Calculated properties

Q: What does rev-vdW-DF2 give for AlH2(N(CH3)2) adsorbed on Al/Cu-terminated θ-CuAl2(101)?
A: The minimum bond length from adsorbed-species aluminum to surface copper is 2.40 Å, the shortest bond from adsorbate Al to surface Al is 2.81 Å, the minimum bond length from adsorbed-species nitrogen to surface aluminum is 1.98 Å, the minimum bond length from adsorbed-species hydrogen to surface aluminum is 1.82 Å, the adsorbate Al–N bond length is 1.99 Å and the adsorbate C–N bond length is 1.48 Å.